formula; symmetry; system; functional; remark; result
Mg2Cd4S3Se3; P3m1; +2% biaxial strain in the (0001) plane, other dimensions held; r²SCAN0; -; computed bandgap 2.94 eV
CdI2-type hafnium(IV) selenide; -; at 1.5 GPa; SCAN+rVV10; -; volume 24.0 Å^3/atom
Sn2GeSi; P-4m2; -; TASK; -; effective mass of electrons 0.12 mₑ
CrB3; R-3m; -; PBEsol+DMFT; -; "maximum dynamically screened moment of a d shell in the paramagnetic state 0.050 μB; max. d-shell μ_inst 1.848 μB; quasiparticle mass enhancement 1/Z 1.160"
SrCu; R-3m; -2% uniaxial strain along [0001]; HSE06 hybrid DFT; -; computed bandgap 0.00 eV
YRhPdZn; F-43m; -; r²SCAN+D3(BJ); -; formation energy from the elements -0.71 eV/atom
HfZrLi2; P4mm; -; DFT (PBEsol); -; minimum optical phonon frequency ω_min at the Γ point (imaginary modes negative) 126.9 cm-1
NbOIBr2; C2; -; HSE06+D3(BJ); -; volume 27.0 Å^3/atom
Ga4Se5S; Cm; -; optB88-vdW; doubtful; orientationally averaged effective hole mass (harmonic average) 0.866 mₑ
palladium diselenide; P21/c; -1% biaxial strain in the (001) plane; optB88-vdW; -; minimum optical phonon frequency ω_min at the Γ point (imaginary modes negative) 66.16 cm-1
Ni2Al; Cmc21; -; r²SCAN-L; -; electronic density of states near the Fermi level (within about 0.2 eV) 0.751 states/eV per atom
HfSn2; I4/mcm; -; PET-MAD-S 1.6 (machine-learned potential); -; minimum optical phonon frequency ω_min at the Γ point (imaginary modes negative) 46.39 cm-1
Ta3VRh4; I4/mmm; -; DFT (PBEsol); -; minimum optical phonon frequency ω_min at the Γ point (imaginary modes negative) 77.13 cm-1
Cd2ZnSeTe2; I-4m2; -; r2SCAN meta-GGA; -; "calculated density 5.608 g cm⁻³; avg. NN distance r_NN 2.668 Å; cell length a 4.429 Å; cell parameter along the c axis 18.84 Å; mean bond length between the Cd site and its 4 nearest neighbours 2.744 Å"
Sr2IrPtC2; Pmmm; -; r2SCAN meta-GGA; -; "cell length a 3.844 Å; b 3.828 Å; cell parameter along the c axis 8.118 Å; calculated density 8.153 g cm⁻³; avg. NN distance r_NN 2.200 Å; C–neighbour distance averaged over the 2 closest atoms 1.918 Å"
Mn5Ru; Cmmm; -; DFT (PBEsol); doubtful; volume 11.4 Å^3/atom